Computed values

According to DFT-r2SCAN, CrO4Pt (I41md) has an energy of formation of -1.4 eV/atom.
According to DFT-r2SCAN, SiV7 (I4/mmm) has a wavelength (dip in reflectance) of 570 nm and a reflectance (dip in reflectance) of 48 %.
At the r2SCAN+rVV10 level, Cs2KSb2 (C2/c) shows an energy of formation of -0.5 eV/atom.
According to DFT-r2SCAN, AgAlCa (Imma) has a mean Bader charge (Ca) of 1.32 e, a mean Bader charge (Ag) of -1.21 e and a mean Bader charge (Al) of -0.11 e.
At the r2SCAN+rVV10 level, KNaMnS3 (Cmcm) shows an energy of formation of -1.0 eV/atom.
According to r2SCAN + SOC, C20H10Br2N2 (C2/c) has a valence spin splitting of 0.00 meV, a valence spin splitting coefficient α of 0.00 eV Å, a conduction spin splitting of 0.00 meV and a conduction spin splitting coefficient α of 0.00 eV Å.
According to r2SCAN+rVV10, PtSe2O5 (C2/c) has a nearest neighbours (Se–O) of 1.69 Å and a nearest neighbours (Pt–O) of 2.02 Å.
At the DFT-r2SCAN level, Cs2F6La (P-62m) shows a magnetisation of 0.065 T and a spin polarisation at Fermi level of -100 %.
According to r2SCAN+U+rVV10, Cl4FrKMn (P21/m) has a distance to the next valence band of its spin of 0.11 eV.
At the DFT-r2SCAN level, O5SiW (C2/c) shows a mean Bader basin volume (W) of 8.5 Å³, a mean Bader basin volume (Si) of 2.8 Å³ and a mean Bader basin volume (O) of 15.4 Å³.
According to DFT-r2SCAN, AlNiRuZr (F-43m) has a site moments (Ni) of 0.44 μB and a site moments (Ru) of 0.20 μB.
At the DFT-r2SCAN level, Mg4YZn2 (P42/mnm) shows a permittivity at 633 nm (ε1) of -18 and a permittivity at 633 nm (ε2) of 18.
According to r2SCAN+rVV10, AgBr4LiMg (Imma) has a hole mass (along b) of 0.90 m_e, a hole mass (along c) of 1.9 m_e and a hole mass (along a) of 4.0 m_e.
According to r2SCAN+rVV10, BaPPd2 (I41/amd) has an electrons per atom (filled shells, Ba 5p) of 6.0, a band centre from the Fermi level (filled shells, Ba 5p) of -13.71 eV, an electrons per atom (filled shells, Pd 4d) of 9.4, a band centre from the Fermi level (filled shells, Pd 4d) of -2.93 eV, an electrons per atom (filled shells, P 3p) of 4.1 and a band centre from the Fermi level (filled shells, P 3p) of -2.96 eV.
According to DFT-r2SCAN, CoCuNSr2 (P4/mmm) has a mean Bader charge (Sr) of 1.31 e, a mean Bader charge (Co) of 0.02 e, a mean Bader charge (Cu) of -1.09 e and a mean Bader charge (N) of -1.54 e.
At the DFT-r2SCAN level, BaGa2RhZn (P4/mmm) shows a resistivity times mean free path along worst axis of 24.9 ×10⁻¹⁶ Ω m².